{"compound": "InGaZnO4 (amorphous, quench rate = 3 K/ps)", "system": "O atom (bonded to 3 Ga; 2.77 Å from the defect) at an O vacancy (charge 0; the missing O was bonded to 2 Ga and 2 Zn; nearest metals Ga at 1.5 Å, Zn at 1.8 Å, Zn at 1.9 Å, Ga at 2.4 Å and Zn at 3.5 Å)", "method": "DFT-r2SCAN", "remark": "such values missed their lab check; a learned potential made the glass", "¹⁷O quadrupolar coupling constant C_Q [MHz]": 6.33, "η (EFG)": 0.09}